Computed values

fcc Rh(110) under a thin melt-quenched Rh2O3 layer, layer of 45 atoms per nm², mean of 2 samples, 123 Å² surface cell by DFT-r2SCAN (remark: a learned potential made the layer) -> avg. Rh-O bond length, deposit–substrate 2.05 Å, average bond distance from added rhodium atoms to neighbouring substrate rhodium atoms 3.00 Å
(Al, Li) co-doped anatase TiO2 (1 Al_Ti + 1 Li_i in 8 f.u.), lowest-energy config. found, stress = 0, SG P222, ideal anatase axes, a ≤ b, single domain, const. strain, T = 0 K by DFT (LDA) (remark: the same calculation in r2SCAN+rVV10 missed its lab check) -> mean zero-frequency dielectric permittivity ε(0) 44.4, static εr (E ∥ a) 50.8, static κ along the b axis 50.8, static permittivity parallel to the c axis 31.6
interstitial F in amorphous In-Zn oxide (In:Zn = 1:5), charge -1, as a fluoride ion, with F bonded to Zn at 2.03 Å, Zn at 2.13 Å, Zn at 2.46 Å, Zn at 2.47 Å, In at 2.63 Å by DFT-r2SCAN (remark: a learned potential made the glass) -> highest local vibrational mode frequency of the defect (harmonic, frozen host) 397 1/cm, AIM charge q(F) of that atom -0.81 e
HfO2 (polar orthorhombic Pca2₁) doped with Ni on 3.12% of the cation sublattice and charge-balanced by vacancies on 1.56% of O sites, unstressed, one Hf31NiO63 special quasi-random structure, single-domain, long axis labelled 1, positive 3 along the polarization relative to the fluorite parent phase by DFT-r2SCAN (remark: not checked against measurements) -> stress-form piezoelectric constant (e33) -1.16 C/m², stress-form piezoelectric constant (e31) -1.68 C/m², stress-form piezoelectric constant (e32) -1.37 C/m², stress-form piezoelectric constant (e15) -0.28 C/m², stress-form piezoelectric constant (e24) 0.58 C/m²
gaseous Si(NH2)3, name: triamidosilicon by binary-encounter-Bethe (BEB) theory on Hartree-Fock orbitals with an ωB97M-V threshold (remark: not checked against measurements) -> 50 eV total electron ionisation (EI) cross-section 10.4 Å², 70 eV total electron ionisation (EI) cross-section 11.0 Å², 100 eV total electron ionisation (EI) cross-section 10.6 Å², 200 eV total electron ionisation (EI) cross-section 8.45 Å², 500 eV total electron ionisation (EI) cross-section 4.95 Å², 1000 eV total electron ionisation (EI) cross-section 3.00 Å²
zirconium disilicide(011) surface (#63), outer planes as cut: Zr/Si/Si/Zr at depths of 0.0/0.2/0.6/0.8 Å, axes: 3.7 × 14.8 × 3.7 Å by r2SCAN+rVV10//rev-vdW-DF2 (remark: not checked against measurements) -> surface formation energy (at mid-range chemical potentials) 2.06 J/m2
(101)-oriented α-cristobalite SiO2 with a single-silanol surface concentration of 4.9 × 10¹⁴ cm⁻², Hf atom (in C9H16HfN2; bonded to 2 N and 5 C, and to O of the surface) of the adsorbed product of the step O-Hf(C5H5)(NMe2)2* + H → O-Hf(C5H5)(NMe2)(NMeCH2)* + H2 (earlier: HfCp(NMe2)3 binds at O-H and loses NMe2 as HNMe2), coverage 0.61 × 10¹⁴ cm⁻² by HSE06 ΔSCF on r2SCAN+rVV10 geometries (remark: not checked against measurements; the product may have lower forms; less sure for a transition metal in a compound) -> Hf 4f7/2 core-electron binding energy shift (ΔCEBE) from Hf attached to 3 N and 5 C in gaseous (C5H5)Hf[N(CH3)2]3 0.71 eV
gaseous RuO2I, name: iododioxoruthenium by binary-encounter-Bethe (BEB) theory on Hartree-Fock orbitals with an ωB97M-V threshold (remark: not checked against measurements; Hartree-Fock's electronic state may differ from DFT's) -> 10 eV total electron ionisation (EI) cross-section 0.0243 Å², 12 eV total electron ionisation (EI) cross-section 0.766 Å², 15 eV total electron ionisation (EI) cross-section 2.18 Å², 20 eV total electron ionisation (EI) cross-section 4.48 Å², 30 eV total electron ionisation (EI) cross-section 7.81 Å², 50 eV total electron ionisation (EI) cross-section 10.5 Å²
alpha-aluminium oxide, Os at the Al position (Os_Al), charge state -1 by DFT-r2SCAN -> q_Bader(O) averaged over 6 atoms 2.1 Å from the defect center -1.55 e, QTAIM charge of a single Al atom 2.6 Å away from the defect centre 2.51 e, q_Bader(Al) averaged over 3 atoms 2.8 Å from the defect center 2.51 e, q_Bader(O) averaged over 3 atoms 3.3 Å from the defect center -1.67 e, q_Bader(Al) averaged over 3 atoms 3.3 Å from the defect center 2.51 e, q_Bader(Al) averaged over 2 atoms 3.6 Å from the defect center 2.51 e
a single Sb adatom at a close-packed step of Mo(110) by r2SCAN+rVV10 (remark: not checked against measurements; the slab's magnetism may be an artefact) -> E_ads at the step foot (vs. free atom, negative = bound) -5.422 eV
gaseous [(ZnCl2)2]⁺, doublet, cation of: zinc dichloride dimer by ωB97X-D3(BJ) -> least positive Hirshfeld partial charge among the zinc atoms 0.53 e, max. Hirshfeld charge on one Zn atom 0.57 e, least positive Hirshfeld partial charge among the chlorine atoms -0.24 e, max. Hirshfeld charge on one Cl atom 0.34 e, minimum stockholder (Hirshfeld) spin population at an individual Zn atom 0.00, maximum Hirshfeld spin population on a single Zn atom 0.02
GaMe3 adsorbed on Ge(100)-(2×1), with one H on each dimer atom, molecularly adsorbed at 0.78 per nm² by r2SCAN+rVV10 (remark: at best metastable, as a reacted form is lower in r2SCAN+rVV10) -> minimum Ga-H distance between adsorbate Ga and surface H 2.05 Å, maximum adsorption-induced Ga–C bond length change 0.012 Å